Computed values

bare amorphous InGaZnO4, Si atom (in ClH2Si; bonded to 2 H and Cl, and to O of the surface) of reacted SiH2Cl2 (split into ClH2Si (on O and Zn) and Cl (on Ga)), coverage 0.86 per nm²; r2SCAN ΔSCF on r2SCAN+rVV10 geometries (remark: not checked against measurements; one small patch, and a learned potential made the glass; other products may be lower); Si 2p3/2 CLS (reference: Si bonded to 2 H and 2 Cl in SiH2Cl2 gas) -0.80 eV; initial-state component of the Si 2p3/2 chemical shift with respect to silicon bonded to 2 hydrogen and 2 chlorine atoms in gaseous SiH2Cl2 0.18 eV; ΔBE_final(Si 2p3/2) (screening term, vs Si bonded to 2 H and 2 Cl in gas-phase SiH2Cl2) -0.98 eV
O atom elimination from SeOF upon gas-phase electron capture to leave the SeF⁻ anion; ωB97M-V//ωB97X-D3(BJ) (remark: not checked against measurements); thermodynamic threshold energy at 0 K 2.05 eV
polar orthorhombic (Pca21) Hf0.5Zr0.5O2 with La on 12.5% of the cation sites and Nb on 12.5% of the cation sites, stress-free, one quasi-random Hf12Zr12La4Nb4O64 cell, uniform polarization reversal through the tetragonal structure; DFT (LDA) (remark: not checked against measurements); switching barrier Eb 20.8 meV per formula unit; total energy change on polarization reversal with the dopant configuration frozen -10.2 meV per formula unit; Ps = ΔP/2 along the c axis 50.5 μC cm⁻²
superlattice of alternating (110) layers of perovskite SrTiO3 and BaTiO3, alternating 1 and 1 cation layers, zero stress, space group Pm; r2SCAN+rVV10 (remark: not checked against measurements); computed electronic band gap 2.45 eV
a-Si3N4 with 4.3 NH2/nm² and 4.3 NH/nm², reaction [CH3O3S]* + Mo(CO)6 → [CH3O3S]Mo(CO)5* + CO at a full inhibitor layer of methanesulfonic acid (bound by MeSO3H + NH2* → CH3SO3* + NH3; 3.4 per nm²), supercell area 1.16 nm², p_gas = 10 Pa; transition-state theory on r2SCAN+rVV10 (remark: not checked against measurements; its edge-sharing tetrahedra may be unusually reactive; one patch of a glass that a learned potential made; the slab has a lower form; with estimated vibrations); log10 of the net rate per site in s⁻¹ at 150 °C, ignoring competing reactions -9.0; log10 of the net rate per site in s⁻¹ at 250 °C, ignoring competing reactions -7.2; log10 of the net rate per site in s⁻¹ at 350 °C, ignoring competing reactions -6.0
a-TiO2 (4.1 OH/nm²), reaction O-H* + Hf(NMe2)4 → O-Hf(NMe2)3* + HNMe2 (Hf(NMe2)4 = tetrakis(dimethylamido)hafnium) at a full inhibitor layer of ethanol (bound by EtOH + OH* → C2H5O* + H2O; 4.1 per nm²), less one molecule per cell,, supercell area 1.46 nm², p_gas = 10 Pa; transition-state theory on HSE06-D3(BJ)//r2SCAN+rVV10 (remark: not checked against measurements; one patch of a glass that a learned potential made; with estimated vibrations); common logarithm of the forward reaction rate coefficient (per second, from the adsorbed state) at 250 °C 1.0
reaction SiH3SiH2SiH2* → SiH2SiH2* + SiH3* on Si/Ti-terminated C54-TiSi2(131) (axes a < b < c); optB88-vdW//rev-vdW-DF2 (remark: not checked against measurements; a bond is so stretched that an adsorbate may be little more than its pieces); energy change of the surface reaction, each species adsorbed on its own -0.60 eV
Al5Mo in R-3c, Mo self-interstitial (Mo_i); RPBE (remark: not checked against measurements; its lowest form is Mo on Al's site plus Al interstitial); defect formation energy (effective), E_f^eff, for the on-stoichiometry crystal at 300 °C 5.98 eV; complex binding energy (Mo on Al's site and Al interstitial, energy cost of separating the pair) 0.50 eV